{"formula": "scandium lithium selenide ScLiSe2", "sg": "R3m, No. 160", "xc": "optB88-vdW", "lowest optical phonon at the zone centre (negative if imaginary) [cm⁻¹]": 93.93}
{"formula": "bismuth aluminum fluoride BiAlF6", "sg": "R-3, No. 148", "case": "P = 4 GPa", "xc": "HSE06", "lowest optical phonon at the zone centre (negative if imaginary) [cm⁻¹]": 120.6}
{"formula": "AgPSnS4", "sg": "Imma, No. 74", "xc": "PET-OMAD-S (machine-learned potential)", "lowest optical phonon at the zone centre (negative if imaginary) [cm⁻¹]": -153.2}
{"formula": "BaRh2GaAs", "sg": "I4mm", "case": "+0.5% biaxial strain in the (100) plane", "xc": "SevenNet-0 (machine-learned potential)", "lowest optical phonon at the zone centre (negative if imaginary) [cm⁻¹]": 59.04}
{"formula": "Ti4Ta4SiGe3", "sg": "Amm2", "case": "-1.2% biaxial strain in the (100) plane", "xc": "PBEsol", "lowest optical phonon at the zone centre (negative if imaginary) [cm⁻¹]": -48.60}
{"formula": "AcCsTeSe", "sg": "R3m, No. 160", "case": "ε_[11-20] = -1%, uniaxial", "xc": "r²SCAN", "lowest optical phonon at the zone centre (negative if imaginary) [cm⁻¹]": 46.01, "mean electronic relative permittivity": 4.788, "long-wavelength refractive index (mean over directions)": 2.188}
{"formula": "ordered W0.75Mo0.25Se0.5Te1.5", "sg": "P3m1, No. 156", "case": "+2.4% [1-100] uniaxial strain, lateral dimensions fixed", "xc": "r2SCAN+rVV10", "lowest optical phonon at the zone centre (negative if imaginary) [cm⁻¹]": 14.43}
{"formula": "zinc tantalum fluoride ZnTaF6", "sg": "P312, No. 149", "xc": "r²SCAN", "remark": "doubtful: a missing or small moment may come from starting with too little spin, or none", "lowest optical phonon at the zone centre (negative if imaginary) [cm⁻¹]": 84.38}